amorphous Ga-Zn oxide (Ga:Zn = 1:5), Zn atom (bonded to 3 O; to 4 O without the defect; 2.47 Å from the defect) at an O vacancy (charge 0; the missing O was bonded to 4 Zn; nearest metals Zn at 1.5 Å, Zn at 1.8 Å, Zn at 1.9 Å, Zn at 2.5 Å and Zn at 3.3 Å)
functional: r²SCAN
remark: not checked against measurements; a learned potential made the glass; with the core hole its sign may differ
initial-state Zn 1s binding-energy shift (relative to its element's mean in the defect-free film): 0.82 eV
initial-state Zn 1s binding-energy shift (relative to the same atom without the defect): 0.55 eV